First-principles data

[MACE-MPA-0+D3(BJ) (machine-learned potential)] ordered Cd0.8Hg0.2Se (Cm) (remark: without LO-TO splitting): ω_max(Γ) = 178 1/cm